near-interface H interstitial in SiO2/Si(111), amorphous SiO2 layer, 1.2 Å away from interface 2, bonded to 1 oxygen when the charge is +1 and to 1 silicon when it is -1; HISS (remark: one site in one model; the same calculation in HSE06 missed its lab check); E(+1/-1) − E_V, with E_V of Si: 0.95 eV
O vacancy near the interface of HfO2/SiO2 on the (110) surface of Si, 1.0 Å into the amorphous SiO2 from interface 2, the first interface of SiO2 with HfO2, at a site bonded to 2 Hf + 1 Si; HSE (remark: one site in one model; one charge is only metastable; this method missed its lab check); E(+1/0) − E_V, with E_V of Si: -0.36 eV; E_C − E_t (+1/0, Si): 1.49 eV; +1/0 trap level above the valence band edge of amorphous SiO2: 3.32 eV; (+1/0) charge transition level below the CBM of amorphous SiO2: 4.16 eV; +1/0 trap level above the valence band edge of amorphous HfO2: 2.49 eV; (+1/0) charge transition level below the CBM of amorphous HfO2: 3.07 eV